First-principles data

Crystal & Case & Functional & Remark & Energy per atom above the bulk-metal reference [eV] \\
\hline
2-atom Ni nucleus on H-terminated Si(111) (1 H per top Si) & putative global minimum, including any reaction with the surface & r2SCAN+rVV10 & this method missed its lab check; an atom lies within the surface; the lowest form lies wholly beneath the top layer; it reacts with the surface, and a lower structure may well be missing & 0.82 \\